ZnIn intermetallic (P6_3/mmc)
functional: r2SCAN meta-GGA
D_calc: 7.107 g/cm³
average distance from each atom to its closest neighbor: 2.678 Å
lattice parameter a: 4.387 Å
cell length c: 5.051 Å
Zn-site bond length averaged over the 8 nearest neighbours: 2.754 Å

TaAl intermetallic (P2_1/m)
functional: r2SCAN meta-GGA
D_calc: 10.42 g/cm³
average distance from each atom to its closest neighbor: 2.698 Å
lattice parameter a: 2.888 Å
unit cell dimension b: 4.503 Å
cell length c: 5.145 Å
cell angle beta (conventional cell): 97.80 degrees

AlB3P2As2 (Cmm2)
functional: r2SCAN meta-GGA
D_calc: 3.786 g/cm³
average distance from each atom to its closest neighbor: 2.090 Å
lattice parameter a: 6.920 Å
unit cell dimension b: 6.983 Å
cell length c: 4.923 Å
As-site bond length averaged over the 4 nearest neighbours: 2.168 Å

SnGeSe3 (R-3)
functional: rVV10
D_calc: 5.300 g/cm³
average distance from each atom to its closest neighbor: 2.699 Å
lattice parameter a: 6.866 Å
cell length c: 19.72 Å
Se-site bond length averaged over the 3 nearest neighbours: 2.773 Å